Calculated properties

| Crystal | Symmetry | Case | Theory | Remark | Result |
|---|---|---|---|---|---|
| TaMoS3Se | Cm, monoclinic | substitutional F on the S site (F_{S}) (site 1 of 3), sublattice concentration 1/18 | HSE06+D3(BJ) | - | electronic DOS in a window of about ±0.4 eV centered on the Fermi energy 0.323 states/eV per atom |
| ScTi3Co6Ni2 | R3m, rhombohedral | - | SevenNet-l3i5 (machine-learned potential) | - | K0 158 GPa |
| PdF3 | P321 | - | r2SCAN-L | - | electronic DOS in a window of about ±0.4 eV centered on the Fermi energy 0.396 states/eV per atom |
| Y2Rh5P2 | P4/mmm, tetragonal | neutral interstitial H (H_{i}), 36-atom host supercell, chemical potentials taken from the elemental phases | BLYP | doubtful: it includes the strain energy of another functional's geometry | defect formation enthalpy ΔHf 0.4 eV |
| Sc4IrZn3 | P4/mmm, tetragonal | substitutional W on the Sc site (W_{Sc}), sublattice concentration 1/16 | PET-OMAD-S (machine-learned potential) | - | substitution energy E_sub 2.4 eV |
| TaW3S4Se4 | Pmm2, orthorhombic | substitutional Cl on the Se site (Cl_{Se}) (next to 3 W), sublattice concentration 1/8 | LDA | - | electronic DOS in a window of about ±0.4 eV centered on the Fermi energy 0.284 states/eV per atom |
| SrNiSi2 | R-3m, rhombohedral | (10-10) surface, 5.6 Å thick film | r2SCAN+rVV10 | doubtful | electronic DOS in a window of about ±0.2 eV centered on the Fermi energy 0.388 states/eV per atom |
| HfZrS2Se2 | C2/m | sheet, 1 layer | optB88-vdW | - | ionization potential 6.2 eV |
| TiNbNi | Ima2 | (010) surface, 12.1 Å film | r2SCAN+rVV10 | - | surface energy 2.7 J m⁻² |
| Pt3Si | C2/m, monoclinic | substitutional Pb on the Si site (Pb_{Si}), sublattice concentration 1/8 | HSE06 | - | substitution energy E_sub 2.7 eV |
| Hf3Pt2PdZnIn2 | Amm2, orthorhombic | (010) surface, 19.3 Å thick film | r2SCAN | - | work function 4.3 eV |
| Ag2ZnSnS4 | I-42m | Mg substituting for Sn, 1 in 4 | HSE06 | doubtful | cell spin magnetic moment 2 Bohr magnetons |